DFT results

We ran HLE17 on a Ti dopant on a vanadium site (Ti_V) in orthorhombic VLiRb₂S₄ in Fddd, No. 70 (1 out of 4) and found that its maximum local spin moment is 0.170 μB.